## a-GaZnO (Ga:Zn = 2:1), O atom (bonded to 2 Ga and 1 Zn; 3.51 Å from the defect) at interstitial H (charge +1; as a hydroxyl; nearest metals Ga at 2.4 Å, Ga at 2.6 Å, Zn at 2.6 Å, Ga at 2.6 Å and Zn at 3.2 Å)
HSE06 on r2SCAN geometries results
remark: such values missed their lab check; a learned potential made the glass
C_Q(¹⁷O): 3.56 MHz

## a-GaZnO (Ga:Zn = 1:2), O atom (bonded to 1 Ga and 3 Zn; 2.89 Å from the defect) at interstitial H (charge -1; as a hydroxyl; nearest metals Ga at 2.4 Å, Ga at 2.6 Å, Zn at 2.6 Å, Zn at 2.8 Å and Zn at 3.0 Å)
HSE06 on r2SCAN geometries results
remark: such values missed their lab check; a learned potential made the glass; metals trap two of the electrons, and in HSE06 such forms are almost never as stable as charge +1
C_Q(¹⁷O): 1.55 MHz

## amorphous In-Ga-Zn oxide (In:Ga:Zn = 2:1:2), O atom (bonded to 1 In and 2 Zn at 1.86 to 2.10 Å), defect-free, quenched sample 6
r2SCAN with semicore states results
remark: such values missed their lab check; a learned potential made the glass
C_Q(¹⁷O): 3.36 MHz

## a-InGaO (In:Ga = 2:1), O atom (bonded to 1 In and 2 Ga; 3.15 Å from the defect) at an O vacancy (charge +2; the missing O was bonded to 3 Ga; nearest metals Ga at 2.2 Å, Ga at 2.5 Å, Ga at 2.6 Å, Ga at 2.8 Å and Ga at 3.1 Å)
LAK on r2SCAN geometries results
remark: such values missed their lab check; a learned potential made the glass; the structure isn't a minimum in HSE06
C_Q(¹⁷O): 4.18 MHz

## low-density a-InGaZnO4 model with ρ = 5.53 g·cm⁻³, O atom (bonded to 1 In and 2 Ga; 3.13 Å from the defect) at an O vacancy holding two H (charge 0; as two H on metals; the missing O was bonded to 3 In and 1 Ga; nearest metals Ga at 1.9 Å, In at 2.3 Å, In at 2.4 Å, In at 2.8 Å and Zn at 3.3 Å)
r²SCAN results
remark: such values missed their lab check; a learned potential made the glass; includes a lasting rearrangement of the glass
C_Q(¹⁷O): 4.21 MHz
asymmetry parameter η of the electric field gradient tensor: 0.69

## a-InZnO (In:Zn = 2:1), O atom (bonded to 3 In and 2 Zn; to 2 In and 2 Zn without the defect; 3.27 Å from the defect) at an O vacancy (charge +2; the missing O was bonded to 2 In and 1 Zn; nearest metals In at 2.1 Å, Zn at 2.4 Å, In at 3.0 Å, Zn at 3.0 Å and In at 3.2 Å)
HSE06 on r2SCAN geometries results
remark: such values missed their lab check; a learned potential made the glass; includes a lasting rearrangement of the glass
C_Q(¹⁷O): 1.60 MHz

## a-InGaZnO (In:Ga:Zn = 2:1:1), O atom (bonded to 2 In and 1 Ga; 3.85 Å from the defect) at an O vacancy holding one H (charge -1; as H on metal; the missing O was bonded to 1 In, 1 Ga and 1 Zn; nearest metals Zn at 1.5 Å, Ga at 1.8 Å, In at 2.0 Å, Ga at 2.7 Å and Zn at 3.5 Å)
HSE06 on r2SCAN geometries results
remark: such values missed their lab check; a learned potential made the glass; the structure isn't a minimum in HSE06; it may ionize in a larger cell; metals trap two of the electrons, and in HSE06 such forms are almost never as stable as charge +1
C_Q(¹⁷O): -5.27 MHz

## a-GaZnO (Ga:Zn = 5:1), O atom (bonded to 3 Ga; 3.73 Å from the defect) at interstitial H (charge -1; as a hydroxyl; nearest metals Zn at 2.2 Å, Ga at 2.6 Å, Ga at 2.7 Å, Ga at 2.8 Å and Ga at 2.9 Å)
LAK on r2SCAN geometries results
remark: such values missed their lab check; a learned potential made the glass; metals trap two of the electrons; includes a lasting rearrangement of the glass
C_Q(¹⁷O): 5.73 MHz

## a-GaZnO (Ga:Zn = 1:1), O atom (bonded to 2 Ga and 2 Zn; 2.60 Å from the defect) at an O vacancy (charge +2; the missing O was bonded to 2 Ga and 2 Zn; nearest metals Ga at 2.2 Å, Zn at 2.4 Å, Zn at 2.5 Å, Ga at 2.6 Å and Ga at 3.2 Å)
r²SCAN results
remark: such values missed their lab check; a learned potential made the glass
C_Q(¹⁷O): 2.78 MHz
asymmetry parameter η of the electric field gradient tensor: 0.65

## a-InGaO (In:Ga = 1:1), O atom (bonded to 2 In and 1 Ga; 3.49 Å from the defect) at interstitial H (charge +1; as a hydroxyl; nearest metals In at 2.6 Å, In at 2.6 Å, In at 3.0 Å, In at 3.4 Å and In at 3.4 Å)
HSE06 on r2SCAN geometries results
remark: such values missed their lab check; a learned potential made the glass
C_Q(¹⁷O): 5.83 MHz

## a-InGaO (In:Ga = 1:2), O atom (bonded to 3 In and 1 Ga at 2.12 to 2.20 Å), defect-free, melt-quenched sample 5
LAK on r2SCAN geometries results
remark: such values missed their lab check; a learned potential made the glass
C_Q(¹⁷O): 2.15 MHz

## a-InZnO (In:Zn = 1:1), O atom (bonded to 3 In and 1 Zn; 3.81 Å from the defect) at an O vacancy (charge +2; the missing O was bonded to 2 In and 2 Zn; nearest metals Zn at 2.1 Å, Zn at 2.2 Å, In at 2.3 Å, In at 2.8 Å and In at 3.3 Å)
r²SCAN results
remark: such values missed their lab check; a learned potential made the glass
C_Q(¹⁷O): -1.59 MHz
asymmetry parameter η of the electric field gradient tensor: 0.43

## In2O3 with an amorphous structure, O atom (bonded to 3 In; 3.30 Å from the defect) at an O vacancy holding two H (charge +2; as one H on metal and a hydroxyl; the missing O was bonded to 3 In; nearest metals In at 2.2 Å, In at 2.3 Å, In at 2.4 Å, In at 3.2 Å and In at 3.2 Å)
r²SCAN results
remark: such values missed their lab check; a learned potential made the glass
C_Q(¹⁷O): 3.82 MHz
asymmetry parameter η of the electric field gradient tensor: 0.18

## a-InGaO (In:Ga = 1:5), O atom (bonded to 3 Ga; 3.58 Å from the defect) at interstitial H (charge +1; as a hydroxyl; nearest metals Ga at 2.4 Å, Ga at 2.6 Å, Ga at 2.7 Å, In at 2.8 Å and In at 2.9 Å)
r²SCAN results
remark: such values missed their lab check; a learned potential made the glass
C_Q(¹⁷O): 5.41 MHz
asymmetry parameter η of the electric field gradient tensor: 0.06

## a-InGaZnO (In:Ga:Zn = 2:3:1), O atom (bonded to 2 In and 2 Ga at 1.88 to 2.61 Å), defect-free, melt-quenched sample 7
LAK on r2SCAN geometries results
remark: such values missed their lab check; a learned potential made the glass
C_Q(¹⁷O): 4.29 MHz

## a-InZnO (In:Zn = 1:5), O atom (bonded to 4 Zn; 3.55 Å from the defect) at an O vacancy holding one H (charge +1; as H on metal; the missing O was bonded to 1 In and 3 Zn; nearest metals Zn at 2.0 Å, Zn at 2.2 Å, In at 2.6 Å, Zn at 2.7 Å and Zn at 3.2 Å)
r²SCAN results
remark: such values missed their lab check; a learned potential made the glass; the sign means little, as η is near 1
C_Q(¹⁷O): -1.52 MHz
asymmetry parameter η of the electric field gradient tensor: 0.90

## a-InGaZnO (In:Ga:Zn = 5:1:3), O atom (bonded to 4 In and 1 Zn; 3.44 Å from the defect) at two interstitial H from a split H2 (charge 0; as one H on metal and a hydroxyl; the metals nearest to either H are Zn at 1.7 Å, Zn at 2.0 Å, In at 2.5 Å, In at 2.6 Å and In at 2.6 Å)
HSE06 on r2SCAN geometries results
remark: such values missed their lab check; a learned potential made the glass
C_Q(¹⁷O): 3.40 MHz

## a-InGaZnO (In:Ga:Zn = 5:1:6), O atom (bonded to 2 In and 2 Zn; 3.06 Å from the defect) at interstitial H (charge -1; as a hydroxyl; nearest metals Zn at 2.3 Å, Zn at 2.6 Å, In at 2.7 Å, In at 2.9 Å and In at 2.9 Å)
r²SCAN results
remark: such values missed their lab check; a learned potential made the glass; it may ionize in a larger cell; metals trap two of the electrons, and in HSE06 such forms are almost never as stable as charge +1; includes a lasting rearrangement of the glass
C_Q(¹⁷O): 4.39 MHz
asymmetry parameter η of the electric field gradient tensor: 0.24

## a-InGaZnO (In:Ga:Zn = 1:2:1), O atom (bonded to 2 In and 2 Ga at 1.83 to 2.59 Å), defect-free, melt-quenched sample 5
LAK on r2SCAN geometries results
remark: such values missed their lab check; a learned potential made the glass
C_Q(¹⁷O): 3.05 MHz

## a-InGaZnO (In:Ga:Zn = 1:4:1), O atom (bonded to 1 In and 2 Ga; 3.32 Å from the defect) at interstitial H (charge -1; as a hydroxyl; nearest metals Ga at 2.2 Å, Ga at 2.7 Å, Ga at 2.7 Å, Ga at 2.8 Å and In at 3.0 Å)
LAK on r2SCAN geometries results
remark: such values missed their lab check; a learned potential made the glass; metals trap two of the electrons, and in HSE06 such forms are almost never as stable as charge +1; includes a lasting rearrangement of the glass
C_Q(¹⁷O): 4.62 MHz

## a-InGaZnO (In:Ga:Zn = 10:1:1), O atom (bonded to 3 In and 1 Zn at 2.04 to 2.28 Å), defect-free, melt-quenched sample 5
r2SCAN with semicore states results
remark: such values missed their lab check; a learned potential made the glass
C_Q(¹⁷O): 3.44 MHz

## a-InGaZnO (In:Ga:Zn = 3:2:1), O atom (bonded to 1 In, 1 Ga and 1 Zn; 3.52 Å from the defect) at an O vacancy (charge +2; the missing O was bonded to 1 In, 2 Ga and 1 Zn; nearest metals In at 2.3 Å, Zn at 2.4 Å, Ga at 2.6 Å, Ga at 2.7 Å and Ga at 3.1 Å)
r²SCAN results
remark: such values missed their lab check; a learned potential made the glass
C_Q(¹⁷O): 5.60 MHz
asymmetry parameter η of the electric field gradient tensor: 0.13

## a-GaZnO (Ga:Zn = 1:5), O atom (bonded to 3 Zn; to 4 Zn without the defect; 3.74 Å from the defect) at interstitial H (charge -1; as a hydroxyl; nearest metals Zn at 2.3 Å, Zn at 2.3 Å, Ga at 2.4 Å, Zn at 2.4 Å and Zn at 2.6 Å)
HSE06 on r2SCAN geometries results
remark: such values missed their lab check; a learned potential made the glass; it may ionize in a larger cell; metals trap two of the electrons, and in HSE06 such forms are almost never as stable as charge +1
C_Q(¹⁷O): 2.06 MHz

## a-InGaZnO (In:Ga:Zn = 3:1:2), O atom (bonded to 3 In and 1 Zn; 3.83 Å from the defect) at an O vacancy with one H 2.8 Å away (charge -1; as H on metal; the missing O was bonded to 1 In, 1 Ga and 2 Zn; the metals nearest to the vacant site are Ga at 1.5 Å, In at 1.8 Å, Zn at 2.7 Å, Zn at 2.9 Å and Zn at 3.0 Å)
r²SCAN results
remark: such values missed their lab check; a learned potential made the glass; it may ionize in a larger cell; metals trap two of the electrons, and in HSE06 such forms are almost never as stable as charge +1
C_Q(¹⁷O): 3.77 MHz
asymmetry parameter η of the electric field gradient tensor: 0.84